DFT results

Formula & Case & Functional & Remark & Quadrupole coupling C_Q of ¹⁷O [MHz] & Field-gradient asymmetry η \\
\hline
a-InGaZnO4 (low density, 4.75 g/cc) & O atom (bonded to 1 In, 1 Ga and 1 Zn; 3.58 Å from the defect) at interstitial H (charge +1; as a hydroxyl; nearest metals In at 2.6 Å, In at 2.6 Å, Ga at 2.8 Å, Zn at 3.4 Å and In at 3.5 Å) & r2SCAN & such values missed their lab check; a learned potential made the glass & 5.83 & 0.12 \\